Computed values

[DFT-r2SCAN] Y₂PtIn in P4/mmm: principal component of the electric field gradient at the platinum site = 3.65 ×10²¹ V/m², EFG asymmetry parameter η at the Pt site = 0.00
[r2SCAN+U] K₂NaNiF₆ in I4/mmm: magnitude of CQ(Na) = 1.85 MHz, frequency of the uppermost Na NQR line = 0.923 MHz, principal component of the electric field gradient at the nickel site = -14.7 ×10²¹ V/m², magnitude of CQ(Ni) = 57.7 MHz, frequency of the uppermost Ni NQR line = 28.8 MHz
[DFT-r2SCAN] La₆AuN in R-3: principal component of the electric field gradient at the gold site = 11.2 ×10²¹ V/m², EFG asymmetry parameter η at the Au site = 0.00
[r2SCAN with spin–orbit coupling] Y₂FeAl₄Ge₂ in I4/mmm: magnetocrystalline anisotropy energy = 0.028 meV per magnetic atom
[HSE06 with spin–orbit coupling] α-zinc diphosphide in P4₃2₁2, positive charge carriers (holes): maximum S²σ/τ at 600 K = 36 ×10¹⁰ W/(m K² s), maximum S²σ/τ at 900 K = 46 ×10¹⁰ W/(m K² s)
[DFT-r2SCAN] Co₅IrPt₆ in Immm, 193Ir Mössbauer effect: QS(Ir) = 0.90 mm/s, principal component of the electric field gradient at the iridium site = 5.61 ×10²¹ V/m², EFG asymmetry parameter η at the Ir site = 0.49
[r2SCAN with HSE06 band edges] CuAuGa2O4 in P-6m2, Ba on Au's site (remark: further charges may be stable): (0/+) thermodynamic transition level above the valence band edge = 1.44 eV, donor ionization energy (0/+) = 0.05 eV
[r2SCAN with spin–orbit coupling] gadolinium oxycyanamide in P-3m1: MAE/V = 0.18 MJ/m³, magnetocrystalline anisotropy energy = 0.058 meV per magnetic atom